Simulation summary

RuMoZr (I4mm) by WC => electronic DOS in a window of about ±0.2 eV centered on the Fermi energy 1.011 states/eV per atom, ⟨vF⟩ 3.264 10⁵ m/s
NiPtTi₂Ge₂ (R3m), +2% uniaxial strain along [0001] by DFT-r2SCAN => V/N 16.4 Å³ per atom
NiRuLaP₂ (I-4m2) by MACE-MPA-0 (machine-learned potential) => heat of formation -0.97 eV per atom
AgScO₂ (P6₃/mmc) by GW (G0W0@r²SCAN) => computed minimum direct band gap 4.206 eV
ordered Zr₀.₅Ti₀.₅S₃ (Pm) by HSE06+D3 => density ρ 3.470 g/cm³, mean distance to the closest neighbouring atom 2.275 Å, lattice parameter a 5.043 Å, b lattice parameter 3.503 Å, c-axis lattice parameter 9.043 Å, β (conventional cell) 96.69 degrees
InScS₂ (P6₃/mmc), -4.5% biaxial strain in the (0001) plane by r²SCANh => E_strained − E_unstrained 35.48 meV/atom, direction-averaged in-plane stress σip (positive for tension) -6.026 GPa
ordered GeS₁.₇₅Te₀.₂₅ (Pm), on the lattice of Hf4S7Te by rVV10 => electronic DOS in a window of about ±0.4 eV centered on the Fermi energy 0.294 states/eV per atom
Zn₂PtY₃ (P-3m1), on the lattice of Sc3PtZn2 by DFT-HSE06 => electronic DOS in a window of about ±0.2 eV centered on the Fermi energy 0.482 states/eV per atom